DFT results

According to r2SCAN molecular dynamics, the recoil ejection of NH4 from the surface of β-Si3N4(0001) with 6.0 NH2 and 6.0 NH per nm², then modified (added HCl: 2.7 per nm²) (kick along the outward normal to the group NH4 as a whole, which has no covalent bonds to the surface and whose N lies 1.01 Å below the highest atom, 1.50 nm² cell at 0 K, one trajectory after a recoil of 5.961 eV) has a force pulling the NH4 back (at 6.75 fs) of 0.85 eV/Å, a force pulling the NH4 back (at 13.7 fs) of 1.21 eV/Å, a force pulling the NH4 back (at 20.83 fs) of 1.19 eV/Å, a force pulling the NH4 back (at 28.29 fs) of 0.99 eV/Å and a force pulling the NH4 back (at 35.23 fs) of 0.89 eV/Å.